Compound, Symmetry, Case, Method, Remark, "Change in relaxed work of separation per Al atom (bulk-to-surface segregation energy, negative if embrittling) [eV]", Relative change in relaxed cleavage energy compared with the pristine crystal [%]
Cu, No. 225, "(111) cleavage through a layer of substitutional Al on Cu sites, 6.03 Al atoms/nm² (1 per 3 primitive surface cells), charge-neutral supercell, cleaved between atomic layers 2.06 Å apart", DFT (r2SCAN), this method missed its lab check, -0.26, -8.1